Computed values

We ran rev-vdW-DF2 on adsorbed SiH2I on the Si-terminated CoSi2(111) slab with a preadsorbed acac coverage of 3.4 nm⁻² (1.49 nm² cell, acac: acetylacetonate) (remark: the surface itself rearranges; the layer rearranges into a higher form than its reference, and a lower one may exist; the layer has a lower arrangement that the search missed) and found that its shortest bond from adsorbate Si to surface Co is 2.26 Å, its shortest bond from adsorbate Si to surface Si is 2.58 Å, its longest Si-H bond length within the adsorbate is 1.51 Å and its Si-I bond length within the adsorbate is 2.65 Å.
When single-layer TiOF2 with the NbOI2-type structure (relaxed from a polar start) is calculated with PBEsol with spin-orbit coupling (remark: not checked against measurements; the polar form is unstable; another form is lower than the polar one), the computed band gap is 2.94 eV.
We ran RPBE//rev-vdW-DF2 on the reaction Ru(tmm)(CO)2* → Ru(tmm)(CO)* + CO* on Al/Ru-terminated RuAl(110) (tmm: trimethylenemethane) (remark: this method puts whole depositions too far uphill) and found that its reaction energy (each species adsorbed separately) is -0.66 eV.
When an O atom (bonded to 3 Ga at 1.83 to 1.94 Å) in a-InGaZnO (In:Ga:Zn = 1:4:1) (quenched structure 3, no defects) is calculated with r²SCAN with semicore states (remark: such values missed their lab check; a learned potential made the glass), the quadrupole coupling C_Q of ¹⁷O is 4.52 MHz.
We ran HSE on Ni incorporated on the Ge sublattice in tetragonal GeO2 (charge -2, spin 1, about D2h symmetry, nucleus: Ge with 6 O at 1.81 to 1.96 Å, 3.39 Å from the atom with the most spin, mean of 4 alike) (remark: the isotropic part lacks core polarization) and found that its isotropic ⁷³Ge hyperfine coupling a is -1.04 MHz and its axial ⁷³Ge hyperfine coupling b (A∥ = a + 2b) is -0.09 MHz.
We ran HSE06 on r²SCAN+rVV10 geometries on 2H-WS2 (P63/mmc) with Cl on 6.25% of the S sites (2.3×10²¹ cm⁻³) (bulk layered crystal, periodic array of neutral dopants, at the undoped r2SCAN+rVV10 lattice, site symmetry 3m, no spin-orbit coupling) (remark: this method missed its lab check; another form is close in energy, and other methods may prefer it) and found that its optical effective mass (undoped host with as many electrons in rigid bands) is 0.595 m_e and its unscreened plasma energy (undoped host with as many electrons in rigid bands) is 2.31 eV.
When diffusive transport of silicon along the Σ3[1-10](112) symmetric tilt GB in molybdenum (bcc) is calculated with RPBE (remark: the same calculation in r2SCAN missed its lab check), the activation energy including any defect formation (along [1-10]) is 3.62 eV, the activation energy including any defect formation (along [11-1]) is 3.54 eV, the activation energy in the easiest direction minus the bulk's is -0.24 eV and the activation energy in the easiest direction minus the bulk's, plus the segregation energy is -0.42 eV.
We ran DD-RSH-CAM on an O interstitial defect in GeAsSe (Pnna) (remark: a lower state may be missing; the guest may have taken a host atom's site; this method missed its lab check) and found that its highest stable charge is 2 e.
We ran r²SCAN+rVV10 on a single P atom on free-standing monolayer 1H-MoS2 with two S vacancies, one per face, as close together as possible (at the transition state for permeation) (remark: bonds of the sheet break open) and found that its harmonic wavenumber of the guest with the sheet held still (highest mode) is 517 cm-1, its harmonic wavenumber of the guest with the sheet held still (2nd highest mode) is 476 cm-1 and its harmonic wavenumber of the guest with the sheet held still (3rd highest mode, negative if imaginary) is -303 cm-1.
We ran r²SCAN on an O atom (bonded to 2 In and 2 Zn; 4.00 Å from the defect) at an O vacancy (charge 0; the missing O was bonded to 1 In and 2 Zn; nearest metals Zn at 1.7 Å, In at 1.8 Å, Zn at 2.4 Å, In at 3.5 Å and In at 3.5 Å) in a-InZnO (In:Zn = 2:1) (remark: such values missed their lab check; a learned potential made the glass; includes a lasting rearrangement of the glass) and found that its quadrupole coupling C_Q of ¹⁷O is -1.92 MHz and its field-gradient asymmetry η is 0.61.
We ran r²SCAN+rVV10 on the reaction Ga-O + H2O → Ga-OH + H-O of one molecule with one Ga-O bond in InGaZnO4 glass (one typical bond, r(Ga–O) = 1.84 Å, CN(attacked Ga) = 4 O, CN(leaving O) = 2 Ga + 1 Zn, θ at O = 118°, 122° relative to the bond) (remark: this method missed its lab check on reaction energies; a learned potential made the glass; other bonds change too; the search is unsure in glasses with a metal; the attacked bond doesn't fully break; includes a lasting rearrangement of the glass) and found that its free energy of reaction (each gas at 1 bar, 25 °C) is 1.17 eV, its free energy of reaction (each gas at 1 bar, 400 °C) is 1.84 eV and its free energy of reaction (each gas at 1 bar, 900 °C) is 2.69 eV.
When the gas-phase ligand exchange SnCl2 + Si(CH3)3(N(CH3)2) → Sn(N(CH3)2)Cl + SiCl(CH3)3 is calculated with ωB97M-V//ωB97X-D3(BJ) (remark: not checked against measurements), the reaction enthalpy at 298 K is 17.5 kJ/mol, the Gibbs energy of reaction at 100 °C and 1 bar is 20.7 kJ/mol, the Gibbs energy of reaction at 200 °C and 1 bar is 21.2 kJ/mol, the Gibbs energy of reaction at 300 °C and 1 bar is 21.6 kJ/mol and the Gibbs energy of reaction at 400 °C and 1 bar is 21.9 kJ/mol.
When wurtzite-type GaN with calcium substituted on 8.33% and zirconium on 8.33% of the cation sites ((0001) layer under equibiaxial strain of -2%, one Ga40Ca4Zr4N48 special quasi-random cell, domain-wall-free polarity inversion through the h-BN-like layered structure) is calculated with r²SCAN+rVV10 (remark: not checked against measurements), the switching barrier is 532.1 meV per formula unit, the energy of the reversed state relative to the start, with the dopants left in place is 14.7 meV per formula unit and the spontaneous polarization (half the charge switched along c) is 132.2 μC/cm².
We ran transition-state theory on r²SCAN+rVV10 on the reaction Sb(CH3)3(g) → Sb(CH3)2* + CH3* (dissociative adsorption; Sb(CH3)2 goes to the Ga atom and CH3 to the As atom) at the two atoms of one dimer (bare Ga and bare As) on clean (001) surface of GaAs in the c(4×4)α reconstruction (central dimer of the block, 1.28 nm² surface cell) (remark: this method missed its lab check on barriers; a lower path may exist) and found that its log10 of the rate of crossing the barrier in s⁻¹ (from the gas at 1 Torr, per free site, 400 °C) is -4.3, its log10 of the rate of crossing the barrier in s⁻¹ (from the gas at 1 Torr, per free site, 550 °C) is -2.8, its log10 of the rate of crossing the barrier in s⁻¹ (from the gas at 1 Torr, per free site, 700 °C) is -1.7, its log10 of the rate constant of crossing the barrier in s⁻¹ (from the adsorbed state, 400 °C) is -0.7, its log10 of the rate constant of crossing the barrier in s⁻¹ (from the adsorbed state, 550 °C) is 2.3 and its log10 of the rate constant of crossing the barrier in s⁻¹ (from the adsorbed state, 700 °C) is 4.3.
We ran harmonic transition-state theory on rev-vdW-DF2 on Ti(CH3)Cl3* dissociation to Ti(CH2)Cl3* + H* over Ti-precovered (17.6 nm⁻²), Si-terminated C54-TiSi2(111) (periodic surface cell of 1.36 square nanometres) (remark: this method missed its lab check on clean surfaces' barriers; the program warned about an electronic state; may be too fast, as any rise to the separated fragments isn't counted) and found that its log10 of the reaction probability per collision from the gas (300 °C) is 0.0.
We ran one-shot HSE06 on r²SCAN+rVV10 orbitals and geometries on a free-standing (001) film of 6 cation layers cut from monoclinic (P21/c) ZrO2 (2×1 cell, bare, doped with 1 La for Zr and 1 F for O per 54 Å² cell, dopants in the outermost cation layer) (remark: not checked against measurements) and found that its solution energy (taking up hexagonal La2O3 and HF and giving off monoclinic ZrO2 and H2O) is -2.450 eV per La.
When the surface reaction CH3OH* → CH2OH* + H* on aluminum-terminated D023-ZrAl3(110) is calculated with r²SCAN+rVV10//rev-vdW-DF2 (remark: not checked against measurements), the reaction energy (each species adsorbed separately) is -0.13 eV.
We ran PBE0-D3(BJ)//ωB97X-D3(BJ) on the gas-phase dissociative electron attachment e⁻ + RuH(hfac)(CO)2 → RuH(hfac)(CO)⁻ + CO (hfac: hexafluoroacetylacetonato) (remark: not checked against measurements) and found that its thermochemical threshold energy at 0 K is 0.00 eV.
When an isolated Mo adatom on a pseudomorphic Ir monolayer on Cu(111) is calculated with GGA-PBEsol (remark: not checked against measurements; the added element's arrangement is assumed), the barrier for exchange with a surface atom is 1.132 eV.
We ran ωB97M-V/SMD//B3LYP-D4 on the aqueous reaction In(OH)2(H2O)-OSi(OH)3 + H3PO4 (In–O cleavage, In silicate cluster model) (3 added explicit waters, c(etchant) = 1 mol/L, via initial addition of the new group to the metal) (remark: this method missed its lab check; the metal has fewer neighbors than in many solids, so may react far more easily than its film; the metal may hold too few waters; ωB97M-V's barriers on metals are below measured ones; forms with a further bridge, which can be much lower, were left out) and found that its gas-phase electronic part of the Gibbs energy barrier at 25 °C is 54.9 kJ/mol, its continuum solvation part of the Gibbs energy barrier at 25 °C is -1.1 kJ/mol, its zero-point part of the Gibbs energy barrier at 25 °C is -7.3 kJ/mol, its thermal enthalpy part of the Gibbs energy barrier at 25 °C is 1.3 kJ/mol and its entropic (-TΔS) part of the Gibbs energy barrier at 25 °C is -2.5 kJ/mol.
When the Ti-Al pair (Ti_{Hf}–Al_{Zr}) in ordered Hf0.5Zr0.5O2 (Pc) (polar orthorhombic phase, Hf and Zr in alternate (001) planes, charge 0, spin 1/2, about C1 symmetry, nucleus: Ti with 7 O at 1.89 to 2.60 Å, part of the defect, 3.21 Å from the atom with the most spin) is calculated with PBEsol on HSE06 geometries (remark: not checked against measurements; a lower, rearranged state exists), the quadrupole coupling eQVzz/h of ⁴⁷Ti is 41.1 MHz.
We ran rev-vdW-DF2 on a supported Pt_2 cluster on NH2- and NH-covered β-Si3N4(10-10) (4.5 and 4.5 per nm², respectively) (minimum-energy configuration found, non-reacted with the surface) (remark: the same calculation in r2SCAN+rVV10 missed its lab check; may include a change of the surface itself; a lower flat form between the capping groups may have been missed) and found that its energy per atom relative to the bulk metal is 2.57 eV.
We ran harmonic transition-state theory on RPBE//rev-vdW-DF2 on the reaction Sc(Me-amd)3* → Sc(Me-amd)2* + Me-amd* on Al/Sc-terminated Al3Sc(111) precovered with 3.4 C2H5 per nm² (2.03 nm² cell, Me-amd: N,N'-dimethylacetamidinate) (remark: the saddle has no imaginary mode on a rigid slab; may be too fast, as any rise to the separated fragments isn't counted; the reactant is unbound in this method, so this means little) and found that its log10 of the forward rate constant in s⁻¹ (200 °C) is 4.8, its log10 of the forward rate constant in s⁻¹ (300 °C) is 5.9 and its log10 of the forward rate constant in s⁻¹ (400 °C) is 6.7.
When the S-Li pair (S_{O}–Li_{Zn}) in zincite (ZnO) (q = 0, S = 1/2, approximate Cs symmetry) is calculated with r²SCAN on HSE06 geometries (remark: this charge is never the stable one), the net spin on all the Li atoms is 0.02 electrons, the net spin on all the O atoms is 0.50 electrons, the net spin on all the S atoms is 0.37 electrons and the net spin on all the Zn atoms is 0.11 electrons.